Computed values

Task: estimate the r2SCAN shifted to the HSE06 gap result for Cs2TlPb2F7 (space group C2/m).
Answer: absorption threshold for vertical transitions at α = 1 μm⁻¹ 4.50 eV, calculated absorption onset relative to the band gap 0.42 eV, absorption threshold for vertical transitions at α = 10 μm⁻¹ 4.65 eV, α at 589 nm (direct transitions only) 0.00 per μm and ideal solar cell efficiency for a 0.5 μm thick absorber with direct absorption only 0.0 %

Task: estimate the r2SCAN shifted to the HSE06 gap result for Na2MgB4N4H20 (space group I4_1/a, #88).
Answer: absorption threshold for vertical transitions at α = 1 μm⁻¹ 6.86 eV, calculated absorption onset relative to the band gap 0.33 eV, absorption threshold for vertical transitions at α = 10 μm⁻¹ 7.46 eV, α at 589 nm (direct transitions only) 0.00 per μm and ideal solar cell efficiency for a 0.5 μm thick absorber with direct absorption only 0.0 %

Task: estimate the r2SCAN+U+rVV10 shifted to the HSE06 gap result for CoRe2O8 (space group P-3m1, #164).
Answer: absorption threshold for vertical transitions at α = 1 μm⁻¹ 3.95 eV, calculated absorption onset relative to the band gap 0.13 eV, absorption threshold for vertical transitions at α = 10 μm⁻¹ 4.36 eV, α at 589 nm (direct transitions only) 0.00 per μm and ideal solar cell efficiency for a 0.5 μm thick absorber with direct absorption only 0.1 %

Task: estimate the r2SCAN+U shifted to the HSE06 gap result for TbNi(SO4)(OH)3 (space group P2_12_12_1, #19) (remark: 4f levels left out).
Answer: absorption threshold for vertical transitions at α = 1 μm⁻¹ 6.03 eV, calculated absorption onset relative to the band gap 0.63 eV, absorption threshold for vertical transitions at α = 10 μm⁻¹ 6.87 eV, α at 589 nm (direct transitions only) 0.00 per μm and ideal solar cell efficiency for a 0.5 μm thick absorber with direct absorption only 0.0 %